DFT results

GGA-PBEsol gives trigonal Ge5C (No. 156) a mean atomic volume of 19.2 Å³ per atom.
GGA-PBEsol gives cubic MnN (No. 225) a mean atomic volume of 8.3 Å³ per atom.
MACE-MPA-0 (machine-learned potential) gives VTiNbO6 (Cm) a mean atomic volume of 12.2 Å³ per atom.
GGA-PBEsol gives cubic CsRbAgAsCl6 (No. 216) a mean atomic volume of 26.9 Å³ per atom.